Simulation summary

PBEsol run on orthorhombic IrAsTe (space group Pca21) finished: bulk modulus B = 157 GPa
PBEsol run on tetragonal HfTiMoAu (space group P4mm) finished: bulk modulus B = 168 GPa
PET-OMAD-S (machine-learned potential) run on rhombohedral In2Ga2P3Sb (space group R3m) finished: bulk modulus B = 62 GPa
PET-MAD-S 1.6+D3(BJ) (machine-learned potential) run on monoclinic Be2Cl3I (space group Cm) finished: bulk modulus B = 11 GPa
PBEsol run on SrCaMgN6C6O6 (space group R3) finished: bulk modulus B = 71 GPa
BEEF-vdW run on cubic HfCo3B (space group Pm-3m) finished: bulk modulus B = 213 GPa
HSE06 run on tetragonal Hf2CuH2 (space group I4/mmm) (remark: doubtful: it relaxed to a cell whose proportions differ from the given one's by over 8%) finished: bulk modulus B = 143 GPa
PET-OMat-S (machine-learned potential) run on cubic MgPd2Ag (space group Fm-3m) finished: bulk modulus B = 111 GPa
MACE-MPA-0 (machine-learned potential) run on K2Sn2TeSe5 (space group P1) finished: bulk modulus B = 15 GPa
LDA run on tetragonal IrCuAl2 (space group P4/mmm) finished: bulk modulus B = 192 GPa
PBEsol run on tetragonal LaSeO (space group I4/mmm) finished: bulk modulus B = 74 GPa
HISS run on orthorhombic Ni2CuAl3 (space group Cmmm) finished: bulk modulus B = 161 GPa
vdW-DF3-opt1 run on trigonal CaSr2Sb2 (space group P-3m1) finished: bulk modulus B = 35 GPa
PET-OMAD-S (machine-learned potential) run on rhombohedral InGa5BP7 (space group R3m) finished: bulk modulus B = 81 GPa
PET-OMAD-S (machine-learned potential) run on orthorhombic TaTi2N3 (space group Amm2) finished: bulk modulus B = 265 GPa
HSE06 run on Y2HfP3 (space group P-3m1) finished: bulk modulus B = 110 GPa
MACE-MPA-0 (machine-learned potential) run on ScZr3Al2 (space group P-4m2) finished: bulk modulus B = 86 GPa
SevenNet-l3i5 (machine-learned potential) run on Ta4Mo (space group R-3m) finished: bulk modulus B = 209 GPa
PBEsol run on cubic Y6AlGaCN (space group F-43m) finished: bulk modulus B = 90 GPa
PBEsol run on orthorhombic InGa2P3 (space group Imm2) finished: bulk modulus B = 78 GPa
vdW-DF3-opt2 run on BaInAl (space group I4/mmm) finished: bulk modulus B = 28 GPa
SevenNet-l3i5 (machine-learned potential) run on tetragonal Au6Ag (space group P4/mmm) finished: bulk modulus B = 113 GPa
PBEsol run on cubic HfRh2Cu (space group Fm-3m) finished: bulk modulus B = 206 GPa
PET-OMat-S (machine-learned potential) run on trigonal YZr2N3 (space group P-3m1) finished: bulk modulus B = 204 GPa
PBEsol run on Ti3C2Ga MAX phase finished: bulk modulus B = 173 GPa
PBEsol run on YSc2AlN4 (space group Pm) finished: bulk modulus B = 148 GPa
PBEsol run on hexagonal PtCu2Sn2 (space group P-6m2) finished: bulk modulus B = 119 GPa
PBEsol run on monoclinic Sr2Mg2Zn2Si3Ge (space group C2) finished: bulk modulus B = 60 GPa
HSEsol run on cubic TaIr7 (space group Fm-3m) finished: bulk modulus B = 398 GPa
PET-OMat-S (machine-learned potential) run on tetragonal NbMo7 (space group P4/mmm) finished: bulk modulus B = 238 GPa
PBEsol run on Cu2HgSiSe4 (space group I-42m) finished: bulk modulus B = 69 GPa
PET-OMat-S+D3(BJ) (machine-learned potential) run on monoclinic MgHg2Cl6 (space group C2/m) finished: bulk modulus B = 21 GPa